Simulation summary

Compound & Space group & System & Method & Result \\
\hline
TiAuZn2 & Fm-3m & - & WC & density of states within about 0.2 eV of the Fermi level 0.769 states/eV per atom; mean Fermi velocity 2.671 10⁵ m/s \\
SbP$_{3}$ & R32 & same cell size and shape as AsP$_{3}$ & rSCAN & density of states within about 0.2 eV of the Fermi level 0.387 states/eV per atom; mean Fermi velocity 4.469 10⁵ m/s \\
Mg$_{3}$Zn$_{3}$S$_{2}$Se$_{4}$ & Cm & - & hybrid DFT (HSE06) & shortest distance from Se to its first shell of neighbours 2.453 Å; longest distance from Se to its first shell of neighbours 2.592 Å \\
BeCuP & F-43m & - & PBEsol+D3(BJ) & energy of formation -0.1 eV per atom \\